Calculated properties

Sr3As4 (Fdd2) by at 0 K, r2SCAN -> largest clamped electro-optic coefficient 4.36 pm/V, maximum ratio of clamped n³r to the dielectric constant in the field direction 7.62 pm/V, n³r^S in the optimum orientation 120.6 pm/V
chalcopyrite BeGeP2 by at 0 K, r2SCAN -> largest clamped electro-optic coefficient 1.20 pm/V, constant-strain n³r normalised by the permittivity along the field for the most favourable direction 3.31 pm/V, maximum clamped electro-optic figure of merit n³r 35.6 pm/V